DFT results

Crystal & Space group & System & Method & Remark & Result & lab value \\
\hline
LaMg2NbN4 & Pmn21 & - & DFT (r2SCAN) & - & vibrational Helmholtz energy A$_{vib}$ at 50 K 68 meV/atom; vibrational Helmholtz energy A$_{vib}$ at 100 K 67 meV/atom; vibrational Helmholtz energy A$_{vib}$ at 200 K 58 meV/atom; vibrational Helmholtz energy A$_{vib}$ at 298 K 42 meV/atom; vibrational Helmholtz energy A$_{vib}$ at 600 K -42 meV/atom; vibrational Helmholtz energy A$_{vib}$ at 1000 K -209 meV/atom & - \\
calcium hafnium oxide (CaHfO$_{3}$) & R-3 & - & DFT (r2SCAN) & - & enthalpy of formation -3.6 eV per atom & CaHfO3 (Pnma): formation enthalpy = -433 kcal/mol (298 K) \\
Li$_{2}$NbO$_{3}$ & C2/m & p-type carriers & r²SCAN + SOC & The undoped crystal's own electrons and holes change the coefficient by 10 μV/K or more up to 10¹⁸ per cm³ at 600 K and up to 10¹⁹ at 900 K, and the second set's often at heavier doping and lower temperature too. Those values hang on the gap, and on giving electrons and holes the same relaxation time. r2SCAN usually makes a gap too narrow. HSE06 gives these bands a gap of 1.64 eV & Seebeck coefficient (1e+18 cm⁻³ doping, 600 K) 626 μV/K; Seebeck coefficient (1e+19 cm⁻³ doping, 600 K) 531 μV/K; Seebeck coefficient (1e+20 cm⁻³ doping, 600 K) 336 μV/K; Seebeck coefficient (1e+21 cm⁻³ doping, 600 K) 158 μV/K & - \\
SrBi2ZrO6 & R3 & electrons & HSE06 + SOC & - & maximum S²σ/τ at 300 K 11 ×10¹⁰ W/(m K² s); maximum S²σ/τ at 600 K 19 ×10¹⁰ W/(m K² s); maximum S²σ/τ at 900 K 22 ×10¹⁰ W/(m K² s) & - \\